Simulation summary

Crystal & Symmetry & Case & Theory & Computed E$_g$ [eV] & experiment \\
\hline
MgCu2HfTe4 & I-42m & - & HSE06 & 1.87 & - \\
GeSiN$_2$O & Cm, No. 8 & +0.5% biaxial strain parallel to (001) & HSE06 & 5.36 & - \\
ordered Mg$_{0.5}$Cd$_{0.5}$Se$_{0.5}$Te$_{0.5}$ & R3m, No. 160 & - & rMS-RPBEl & 1.38 & - \\
ordered Sc$_{0.2}$Ga$_{0.4}$Al$_{0.4}$N & R3m, No. 160 & -0.5% biaxial strain parallel to (0001) & HSE06 & 3.83 & - \\
Al$_2$Ti$_2$CN & Imm2, No. 44 & - & LDA & 0.00 & - \\
Sb3AlN3P & P3m1 & on the lattice of In3AlN3P & HSE06 & 0.00 & - \\
B$_2$CS & I-42d, No. 122 & - & HSE06 & 2.24 & - \\
KBrCl$_2$ & R-3m, No. 166 & shear strain of +1.5% between the [1-100] and [0001] directions & PBEsol0 & 4.58 & - \\
HfTeS4 & C2/m & - & SCAN & 1.12 & - \\
VAu$_3$Te$_4$ & P-43m, No. 215 & - & HISS & 1.02 & - \\
Li3TaSe2Te2 & Cmm2 & - & HSE06 & 2.80 & - \\
elemental silicon & Ia-3, No. 206 & -0.5% biaxial strain parallel to (111) & HSEsol & 0.00 & unstrained Si (BC8, Ia-3): band gap 0.03 eV (direct) \\
ZnIrLa & P-6m2, No. 187 & uniaxial [1-100] strain of +2.4%, laterally clamped & HSEsol & 0.00 & - \\
Y3CuIn2Al3 & P-62m & - & GGA-PBEsol & 0.00 & - \\
K3AgO2 & Ibam & - & HSE06 & 3.07 & - \\
ordered Mg$_{0.5}$Hg$_{0.5}$SnAs$_{0.5}$P$_{1.5}$ & P1, No. 1 & - & SCAN & 0.57 & - \\